| Formula | Method | Remark | Result |
|---|---|---|---|
| Cr₂AlC(0001) [P6₃/mmc] grown on YbSi₂(101̄1) [P6/mmm] | r2SCAN+rVV10 | - | W_sep 3.73 J/m^2; minimum distance across the interface d_min 2.32 Å |
| Li₃NbO₄(100) [I4̄3m] grown on BaTiO₃(100) [P4mm] | r2SCAN+rVV10 | - | W_sep 1.92 J/m^2; minimum distance across the interface d_min 1.97 Å; interface dipole (ID) -0.555 eV |
| P42/mnm TaO2(100) on R-3 ZnSnF6(01-12) | r2SCAN+rVV10 | this method failed a lab check: work of separation | W_sep 1.17 J/m^2 |
| SrTiO₃(100) [Pm3̄m] grown on Si₃N₄(101̄0) [P31c], lattice match 2 | r2SCAN+rVV10 | - | W_sep 2.19 J/m^2; minimum distance across the interface d_min 1.60 Å; interface dipole (ID) -2.67 eV |